Computed values

compound; system; theory; remark; A_iso(¹³⁹La) [MHz]; lanthanum-139 axial hyperfine parameter b (with A∥ = a + 2b) [MHz]
hexagonal lanthana; substitutional Si impurity at the La site adjacent to interstitial O, charge +2, spin 1/2, about Cs symmetry, nucleus: La with 7 O at 2.31 to 2.73 Å, 3.3 Å from the atom with the most spin, mean of 2 alike; PBEsol on HSE06 geometries; the isotropic part lacks core polarization; -1.44; 4.50